[DFT-r2SCAN] rhombohedral As3Sc4Se [R-3m]: theoretical Eg = 0.00 eV
[DFT-r2SCAN] Ra2Ba3Ta4O15 [P-3m1]: total magnetic moment per atom = 0.00 Bohr magnetons per atom
[DFT-r2SCAN] orthorhombic AuHfNi [Pnma]: shear elastic modulus = 53 GPa, E = 145 GPa
[DFT-HSE06] triclinic Cd7Hg24RuSe32 [P1]: theoretical Eg = 0.00 eV